{"formula": "monoclinic La6NiIr3", "sg": "P21/m", "xc": "r2SCAN meta-GGA", "nearest neighbours (La–Ir) [Å]": 2.80, "nearest neighbours (La–Ni) [Å]": 2.90}